{"formula": "ordered Ta0.5Nb0.5P", "sg": "Pmm2, no. 25", "case": "Pmm2-type order, 38% pairs of dissimilar atoms", "xc": "DFT-r2SCAN", "electronic density of states near the Fermi level (within about 0.4 eV) [states/eV per atom]": 0.187, "energy per atom referenced to the Pmm2-ordered phase with 25% unlike pairs [meV atom⁻¹]": -0.445}
{"formula": "ordered W0.375Mo0.625N", "sg": "P-3m1, no. 164", "case": "under biaxial strain of -2% in the (0001) plane", "xc": "DFT-PBE", "electronic density of states near the Fermi level (within about 0.4 eV) [states/eV per atom]": 0.382}
{"formula": "Cr4NiMgO8", "sg": "F-43m, no. 216", "case": "+3.6% (111) biaxial strain, out-of-plane dimension fixed", "xc": "DFT-PBEsol", "remark": "doubtful", "electronic density of states near the Fermi level (within about 0.4 eV) [states/eV per atom]": 0.593, "electron spin polarization in an energy window around EF [%]": 13.18, "E_strained − E_unstrained [meV atom⁻¹]": 31.06}
{"formula": "Al2Ga4N5P", "sg": "P3m1, no. 156", "case": "+2.4% (0001) biaxial strain, out-of-plane dimension fixed", "xc": "DFT-PBE", "electronic density of states near the Fermi level (within about 0.4 eV) [states/eV per atom]": 0.042, "E_strained − E_unstrained [meV atom⁻¹]": 15.31, "half-trace of the in-plane stress tensor (compression negative) [GPa]": 7.745}
{"formula": "Hf3CN2", "sg": "P2/m, no. 10", "xc": "DFT-r2SCAN", "electronic density of states near the Fermi level (within about 0.4 eV) [states/eV per atom]": 0.241}
{"formula": "HfTiNbN3", "sg": "P-3m1", "case": "+1.5% uniaxial strain along [0001]", "xc": "DFT-PBEsol", "electronic density of states near the Fermi level (within about 0.4 eV) [states/eV per atom]": 0.398, "E_strained − E_unstrained [meV atom⁻¹]": 2.284, "longitudinal stress in uniaxial tension (+) or compression (−) [GPa]": 4.575}
{"formula": "Li4Fe3CoSe8", "sg": "R-3m", "xc": "DFT-PBEsol", "remark": "doubtful", "electronic density of states near the Fermi level (within about 0.4 eV) [states/eV per atom]": 0.661}
{"formula": "Sc5PtSb3", "sg": "P63/mcm", "xc": "LAK", "electronic density of states near the Fermi level (within about 0.4 eV) [states/eV per atom]": 0.803}
{"formula": "GeBi2Ga2Se7", "sg": "P-3m1, no. 164", "xc": "DFT (LDA)", "electronic density of states near the Fermi level (within about 0.4 eV) [states/eV per atom]": 0.185}
{"formula": "NbO2 (niobium dioxide)", "sg": "C2/m, no. 12", "case": "under biaxial strain of +0.75% in the (001) plane", "xc": "WC", "remark": "doubtful: the average over energy may be far from the value at the Fermi level itself, and can even change the other way", "electronic density of states near the Fermi level (within about 0.4 eV) [states/eV per atom]": 0.330}
{"formula": "PbGe7", "sg": "Pmm2, no. 25", "xc": "DFT-PBE", "electronic density of states near the Fermi level (within about 0.4 eV) [states/eV per atom]": 0.116, "GH [GPa]": 32.17, "E_VRH [GPa]": 79.32}
{"formula": "ZrSi5C3Ge3", "sg": "P3m1, no. 156", "xc": "DFT-PBE", "remark": "doubtful", "electronic density of states near the Fermi level (within about 0.4 eV) [states/eV per atom]": 0.357}
{"formula": "Co12WNbTa2", "sg": "I4/mmm, no. 139", "case": "under biaxial strain of -0.8% in the (001) plane", "xc": "rev-vdW-DF2", "electronic density of states near the Fermi level (within about 0.4 eV) [states/eV per atom]": 0.952}
{"formula": "Co2Mn", "sg": "P-3m1, no. 164", "xc": "DFT-PBE", "electronic density of states near the Fermi level (within about 0.4 eV) [states/eV per atom]": 1.589}
{"formula": "ordered MgCuSi0.5Ge0.5O4", "sg": "Imm2, no. 44", "xc": "DFT-PBEsol", "electronic density of states near the Fermi level (within about 0.4 eV) [states/eV per atom]": 0.312, "electron spin polarization in an energy window around EF [%]": -75.33, "largest local spin magnetic moment μ_spin [Bohr magnetons]": 0.599}
{"formula": "Bi8Se9", "sg": "R-3m, no. 166", "case": "lattice parameters set to Bi8Te9 values", "xc": "rVV10", "electronic density of states near the Fermi level (within about 0.4 eV) [states/eV per atom]": 0.182}
{"formula": "NbTi5O12", "sg": "C2/m", "case": "-2.4% biaxial strain in the (001) plane", "xc": "DFT-PBE", "remark": "doubtful: the average over energy may be far from the value at the Fermi level itself, and can even change the other way", "electronic density of states near the Fermi level (within about 0.4 eV) [states/eV per atom]": 0.276}
{"formula": "CoMnTa6C8", "sg": "C2/m, no. 12", "case": "under biaxial strain of +2% in the (100) plane", "xc": "DFT-PBEsol", "electronic density of states near the Fermi level (within about 0.4 eV) [states/eV per atom]": 0.474, "E_strained − E_unstrained [meV atom⁻¹]": 13.23, "half-trace of the in-plane stress tensor (compression negative) [GPa]": 10.49}
{"formula": "AlGa2N2As", "sg": "P3m1, no. 156", "case": "lattice parameters set to Ga2AlN2P values", "xc": "r2SCAN+D3(BJ)", "electronic density of states near the Fermi level (within about 0.4 eV) [states/eV per atom]": 0.088}
{"formula": "NiNb2Ti5Si8", "sg": "Pm, no. 6", "case": "under biaxial strain of +2% in the (001) plane", "xc": "DFT-PBEsol", "electronic density of states near the Fermi level (within about 0.4 eV) [states/eV per atom]": 0.502, "E_strained − E_unstrained [meV atom⁻¹]": 8.145, "half-trace of the in-plane stress tensor (compression negative) [GPa]": 4.296}
{"formula": "HfNb3O8", "sg": "C222, no. 21", "xc": "WC", "remark": "doubtful", "electronic density of states near the Fermi level (within about 0.4 eV) [states/eV per atom]": 0.382}
{"formula": "TiNb2N3", "sg": "P2/m, no. 10", "case": "lattice parameters set to Hf2TiN3 values", "xc": "DFT (LDA)", "electronic density of states near the Fermi level (within about 0.4 eV) [states/eV per atom]": 0.523}
{"formula": "NbMnS4", "sg": "Amm2, no. 38", "case": "under biaxial strain of +0.8% in the (100) plane", "xc": "DFT-PBE", "electronic density of states near the Fermi level (within about 0.4 eV) [states/eV per atom]": 0.437, "largest local spin magnetic moment μ_spin [Bohr magnetons]": 2.853}
{"formula": "Fe3CoPd4Ni4", "sg": "Pmm2", "case": "-1.6% biaxial strain in the (001) plane", "xc": "DFT-PBEsol", "electronic density of states near the Fermi level (within about 0.4 eV) [states/eV per atom]": 0.829, "electron spin polarization in an energy window around EF [%]": -57.03, "largest local spin magnetic moment μ_spin [Bohr magnetons]": 3.063, "E_strained − E_unstrained [meV atom⁻¹]": 6.142, "half-trace of the in-plane stress tensor (compression negative) [GPa]": -5.308}
{"formula": "W3NbSe8", "sg": "Imm2, no. 44", "case": "at 4 GPa", "xc": "DFT-PBE", "remark": "doubtful", "electronic density of states near the Fermi level (within about 0.4 eV) [states/eV per atom]": 0.262}
{"formula": "Ti2WNbO8", "sg": "Immm, no. 71", "xc": "vdW-DF-cx", "electronic density of states near the Fermi level (within about 0.4 eV) [states/eV per atom]": 0.513}
{"formula": "Ni7Co2Fe2Cr", "sg": "P-4m2, no. 115", "xc": "MS2", "electronic density of states near the Fermi level (within about 0.4 eV) [states/eV per atom]": 0.545, "electron spin polarization in an energy window around EF [%]": -8.25, "largest local spin magnetic moment μ_spin [Bohr magnetons]": 3.020}
{"formula": "maslovite (BiPtTe)", "case": "under biaxial strain of -0.5% in the (001) plane", "xc": "DFT-PBE", "electronic density of states near the Fermi level (within about 0.4 eV) [states/eV per atom]": 0.461, "E_strained − E_unstrained [meV atom⁻¹]": 0.603, "half-trace of the in-plane stress tensor (compression negative) [GPa]": -0.741}
{"formula": "ReVMo2S8", "sg": "Pmm2, no. 25", "case": "under biaxial strain of +3% in the (010) plane", "xc": "DFT-r2SCAN", "electronic density of states near the Fermi level (within about 0.4 eV) [states/eV per atom]": 0.358}
{"formula": "Fe2PBr", "sg": "P4mm", "case": "spins alternating (110) planes", "xc": "DFT (LDA)", "electronic density of states near the Fermi level (within about 0.4 eV) [states/eV per atom]": 0.898, "largest local spin magnetic moment μ_spin [Bohr magnetons]": 1.988}
{"formula": "NbTaZrN3", "sg": "C2/c, no. 15", "case": "[001] axis strained uniaxially by +1%", "xc": "DFT-PBEsol", "electronic density of states near the Fermi level (within about 0.4 eV) [states/eV per atom]": 0.349}
{"formula": "Ti4MgO8", "sg": "R-3m, no. 166", "case": "+1.6% (0001) biaxial strain, out-of-plane dimension fixed", "xc": "DFT-PBEsol", "electronic density of states near the Fermi level (within about 0.4 eV) [states/eV per atom]": 0.336, "E_strained − E_unstrained [meV atom⁻¹]": 6.117, "half-trace of the in-plane stress tensor (compression negative) [GPa]": 5.718}